DFT results

1. pair of neutral Rh and Hf atoms in vacuum, lowest electronic state found, head-on collision, by centre-of-mass energy: scalar-relativistic r2SCAN (remark: not checked against measurements) closest-approach distance at 300 eV 0.935 Å, closest-approach distance at 1000 eV 0.713 Å, closest-approach distance at 3000 eV 0.526 Å
2. InGaZnO₄ (amorphous, low density, 5.24 g/cm³), O atom (bonded to 3 In; 3.96 Å from the defect) at interstitial H (charge -1; as H on metal; nearest metals Zn at 1.8 Å, In at 1.9 Å, Zn at 2.7 Å, Ga at 2.7 Å and In at 2.8 Å): LAK on r2SCAN geometries (remark: such values missed their lab check; a learned potential made the glass; usually not the lowest form at this charge; includes a lasting rearrangement of the glass) ¹⁷O quadrupole coupling C_Q (eQV_zz/h) 4.57 MHz